Simulation summary

r2SCAN run on 4H-AlN finished: highest electromechanical coupling k² in the thickness-shear mode = 2.8 %, maximum effective transverse piezoelectric coefficient e31,f = 0.64 C m⁻², maximum energy harvesting figure of merit = 5.2 GPa
r2SCAN+rVV10 and r2SCAN run on monoclinic KNdGeS4 (space group P2_1, #4) finished: highest electromechanical coupling k² in the thickness-shear mode = 2.1 %, maximum effective transverse piezoelectric coefficient e31,f = 0.22 C m⁻², maximum energy harvesting figure of merit = 0.64 GPa
r2SCAN+rVV10 and r2SCAN run on monoclinic In2Se3 (space group Cc, #9) finished: highest electromechanical coupling k² in the thickness-shear mode = 2.8 %, maximum effective transverse piezoelectric coefficient e31,f = 0.25 C m⁻², maximum energy harvesting figure of merit = 0.64 GPa
r2SCAN run on CuAlCl4 (space group P-42c) finished: highest electromechanical coupling k² in the thickness-shear mode = 1.8 %, maximum effective transverse piezoelectric coefficient e31,f = 0.08 C m⁻², maximum energy harvesting figure of merit = 0.19 GPa
r2SCAN run on Mg3Ga2S6 (space group R3) finished: highest electromechanical coupling k² in the thickness-shear mode = 2.9 %, maximum effective transverse piezoelectric coefficient e31,f = 0.29 C m⁻², maximum energy harvesting figure of merit = 1.2 GPa
r2SCAN run on monoclinic Ru2SbAs3 (space group Pm, #6) finished: highest electromechanical coupling k² in the thickness-shear mode = 0.1 %, maximum effective transverse piezoelectric coefficient e31,f = 0.15 C m⁻², maximum energy harvesting figure of merit = 0.08 GPa
r2SCAN run on tetragonal Zn2PtO4 (space group P4_322, #95) finished: highest electromechanical coupling k² in the thickness-shear mode = 0.0 %, maximum effective transverse piezoelectric coefficient e31,f = 0.02 C m⁻², maximum energy harvesting figure of merit = 0 GPa
r2SCAN run on HgZn2S3 (space group Fdd2) finished: highest electromechanical coupling k² in the thickness-shear mode = 2.6 %, maximum effective transverse piezoelectric coefficient e31,f = 0.33 C m⁻², maximum energy harvesting figure of merit = 1.0 GPa
r2SCAN+rVV10 and HSE06 run on monoclinic MnP2S6 (space group C2, #5) finished: highest electromechanical coupling k² in the thickness-shear mode = 0.4 %, maximum effective transverse piezoelectric coefficient e31,f = 0.17 C m⁻², maximum energy harvesting figure of merit = 0.24 GPa
r2SCAN run on TmNiSb (space group F-43m) finished: highest electromechanical coupling k² in the thickness-shear mode = 0.9 %, maximum effective transverse piezoelectric coefficient e31,f = 0.36 C m⁻², maximum energy harvesting figure of merit = 0.76 GPa
r2SCAN+rVV10 and r2SCAN run on AgInGeSe4 (space group I-4) finished: highest electromechanical coupling k² in the thickness-shear mode = 2.9 %, maximum effective transverse piezoelectric coefficient e31,f = 0.27 C m⁻², maximum energy harvesting figure of merit = 0.8 GPa
r2SCAN+U and HSE06 run on Mn3SnO8 (space group P63mc) finished: highest electromechanical coupling k² in the thickness-shear mode = 0.9 %, maximum effective transverse piezoelectric coefficient e31,f = 0.40 C m⁻², maximum energy harvesting figure of merit = 2.1 GPa
r2SCAN+rVV10 and r2SCAN run on Ag2ZnSnTe4 (space group I-4) finished: highest electromechanical coupling k² in the thickness-shear mode = 0.4 %, maximum effective transverse piezoelectric coefficient e31,f = 0.11 C m⁻², maximum energy harvesting figure of merit = 0.1 GPa
r2SCAN+rVV10 and r2SCAN run on tetragonal Zn2SiTe4 (space group I-42m, #121) finished: highest electromechanical coupling k² in the thickness-shear mode = 0.2 %, maximum effective transverse piezoelectric coefficient e31,f = 0.07 C m⁻², maximum energy harvesting figure of merit = 0.06 GPa
r2SCAN run on monoclinic Cu3TaTeSe2S (space group Cm, #8) finished: highest electromechanical coupling k² in the thickness-shear mode = 1.2 %, maximum effective transverse piezoelectric coefficient e31,f = 0.16 C m⁻², maximum energy harvesting figure of merit = 0.4 GPa
r2SCAN run on trigonal ZnS (space group P3m1, #156) finished: highest electromechanical coupling k² in the thickness-shear mode = 0.5 %, maximum effective transverse piezoelectric coefficient e31,f = 0.14 C m⁻², maximum energy harvesting figure of merit = 0.25 GPa
r2SCAN run on orthorhombic La4As2O3S6 (space group Iba2, #45) finished: highest electromechanical coupling k² in the thickness-shear mode = 0.8 %, maximum effective transverse piezoelectric coefficient e31,f = 0.17 C m⁻², maximum energy harvesting figure of merit = 0.26 GPa
r2SCAN run on tetragonal SrCu2SiS4 (space group I-42m, #121) finished: highest electromechanical coupling k² in the thickness-shear mode = 2.8 %, maximum effective transverse piezoelectric coefficient e31,f = 0.36 C m⁻², maximum energy harvesting figure of merit = 1.4 GPa
r2SCAN run on rhombohedral CaY2HfO6 (space group R3, #146) finished: highest electromechanical coupling k² in the thickness-shear mode = 0.7 %, maximum effective transverse piezoelectric coefficient e31,f = 0.21 C m⁻², maximum energy harvesting figure of merit = 0.35 GPa
r2SCAN run on cubic Th3P4 (space group I-43d, #220) finished: highest electromechanical coupling k² in the thickness-shear mode = 1.3 %, maximum effective transverse piezoelectric coefficient e31,f = 0.56 C m⁻², maximum energy harvesting figure of merit = 1.0 GPa
r2SCAN run on GaAl2(PO4)3 (space group C2) finished: highest electromechanical coupling k² in the thickness-shear mode = 3.9 %, maximum effective transverse piezoelectric coefficient e31,f = 0.26 C m⁻², maximum energy harvesting figure of merit = 1.5 GPa
r2SCAN run on Nd3Sb5O12 (space group I-43m) finished: highest electromechanical coupling k² in the thickness-shear mode = 1.0 %, maximum effective transverse piezoelectric coefficient e31,f = 0.29 C m⁻², maximum energy harvesting figure of merit = 0.5 GPa
r2SCAN run on orthorhombic CaGaO(BO3) (space group Ccc2, #37) finished: highest electromechanical coupling k² in the thickness-shear mode = 2.4 %, maximum effective transverse piezoelectric coefficient e31,f = 0.47 C m⁻², maximum energy harvesting figure of merit = 3.1 GPa
r2SCAN run on monoclinic Zn2Si2As3P (space group C2, #5) finished: highest electromechanical coupling k² in the thickness-shear mode = 0.2 %, maximum effective transverse piezoelectric coefficient e31,f = 0.14 C m⁻², maximum energy harvesting figure of merit = 0.2 GPa